With GGA-PBEsol, we obtain for Ru2BiKO6 (Imm2, No. 44) (remark: doubtful) an energy of formation of -1.2 eV per atom.